Computed values

At the r²SCAN level, a neutral Ag self-interstitial in Au4Ag7Sb (gold silver antimonide) [C2/m, no. 12] (36-atom cell, from the pure elements) shows an E_form of 2.07 eV.
At the r2SCAN+rVV10 level, a neutral vacant Ru site (site 1 of 2) in Nb5Ru3 intermetallic [P4/mmm, no. 123] (32-atom cell) shows a DOS within ~0.4 eV of EF of 1.052 states/eV per atom.
At the r²SCAN level, the (11-20) Ti4C2GeSn surface [P-6m2, no. 187] (4.7 Å film) shows a surface energy γ of 2.23 J m⁻².
At the r2SCAN-L level, Mg5Pt2 intermetallic [P-1, no. 2] shows a DOS within ~0.4 eV of EF of 0.368 states/eV per atom.
At the HSE06+D3 level, a sheet of Hf2Zr3S7Se3 [Cm] (2 layers) shows a computed lowest direct bandgap of 1.587 eV.
At the r²SCAN level, a Ga substitutional on Ge in Hf3Ti2Ge3 (hafnium titanium germanide) [P6_3/mcm, no. 193] (1 in 12) shows a cell length a of 7.808 Å, a length of lattice vector c of 5.339 Å, a mean dopant-site bond length (CN = 11) of 2.837 Å and a ΔV_atom/V_atom of 0.183 %.
At the HSE level, a (100)-oriented surface of LaPdZnGe2 (lanthanum palladium zinc germanide) [I-4m2, no. 119] (4.2 Å film) (remark: doubtful: it includes the strain energy of another functional's geometry) shows a surface energy γ of 1.25 J m⁻².
According to PET-OMat-S (machine-learned potential), Fe13Ga3 intermetallic [Amm2, no. 38] has a ΔEf of -0.07 eV per atom.